{"formula": "wurtzite GaN", "case": "point defect Au_Ga, charge q = 0, electron spin 1, symmetry ≈ Cs", "xc": "DD-PBE0 on HSE06 geometries", "remark": "the ground state is unsure", "total gold spin population [electrons]": 0.62, "total gallium spin population [electrons]": 0.04, "total nitrogen spin population [electrons]": 1.34}
{"formula": "hydrogen loss from adsorbed CH3CHCHC (CH3CHCHC* → CH2CHCHC* + H*) on the Mo/Si-terminated (110) slab of tetragonal MoSi2", "xc": "r2SCAN+rVV10//rev-vdW-DF2", "remark": "not checked against measurements", "reaction energy E_rxn, non-interacting separate adsorbates [eV]": 0.41}
{"formula": "vapor-phase oxidative addition (OA) step RhCl(PF3) + SiHCl3 → RhH(SiCl3)Cl(PF3)", "xc": "PBE0-D3(BJ)//ωB97X-D3(BJ)", "remark": "the same calculation in ωB97M-V missed its lab check on transition metals' reaction enthalpies", "ΔH of reaction at 298 K [kJ mol⁻¹]": -185.9}
{"formula": "O-vacancy defect near the interface between GeO2 and Ge(001)", "case": "1.9 Å into the amorphous GeO2 from interface 1, total charge 0, reaction: Ge-Ge + HF → Ge-F + H-Ge", "xc": "HISS", "remark": "one path at one site in one model; the products have a lower arrangement; not checked against measurements", "activation energy for the reverse reaction, Ea,r [eV]": 1.64, "reaction energy ΔEr (EFS − EIS) [eV]": 0.40}
{"formula": "HfO2(001) (monoclinic, clean surface)", "case": "surface Hf atom (bonded to 6 O; 0.8 Å below the adsorbate-free surface's top heavy atom) beside intact adsorbed HCOOH, coverage 0.95 × 10¹⁴ cm⁻²", "xc": "r2SCAN ΔSCF on r2SCAN+rVV10 geometries", "remark": "its lab check passed, but had no case like this; the surface is metastable, as it has a lower form; its calibration, in a metal, may not carry over; at best metastable, as a reacted form is lower; a bond of the surface opens; less sure for a transition metal in a compound", "Hf 4f7/2 BE (vs. E_vac of the adsorbate-free surface, one-point calibration to experiment) [eV]": 22.29}
{"formula": "HI adsorbed on Ru(0001) precovered with 1.3 PhEt per nm²", "case": "1.59 nm² cell, PhEt: ethylbenzene", "xc": "RPBE//rev-vdW-DF2", "remark": "the same calculation in rev-vdW-DF2 missed its lab check on clean surfaces; an adsorbed state may be short-lived; the clean surface's cell may differ in width", "adsorption energy difference from the bare surface (positive if weaker) [eV]": 0.16}
{"formula": "zinc-blende InP", "sg": "F-43m", "case": "C on P's site next to a vacancy of P, charge +1, spin 1/2, about Cs symmetry, nucleus: C with 4 In at 2.17 to 2.26 Å, part of the defect, 6.62 Å from the atom with the most spin", "xc": "DD-PBE0 on HSE06 geometries", "remark": "this charge is never the stable one", "carbon-13 contact hyperfine coupling [MHz]": 0.44, "¹³C anisotropic hyperfine parameter b (A∥ = a + 2b) [MHz]": 0.69, "spin density integrated over the atom's Voronoi cell [electrons]": 0.006}
{"formula": "α-cristobalite SiO2(101) with 4.9 single silanols per nm²", "case": "band of the Zn-O stretch of O bonded to Hf and Zn (mixed with the bend of OH bonded to Hf and Si; the lower in wavenumber of 2 such; one mode per cell) at the reacting site after the step Hf-O-H* + ZnEt2 → Hf-O-ZnEt* + C2H6 (earlier: HfCl4 binds at O-H and loses Cl as HCl, then H2O replaces the grafted group's Cl with OH, releasing HCl (three times)), 1.6 nm² cell", "xc": "r2SCAN+rVV10", "remark": "the product may have lower forms", "average interatomic distance in the bonds that stretch [Å]": 1.862, "Cartesian IFC between the bonded atoms in the bond direction [eV/Å²]": 12.4}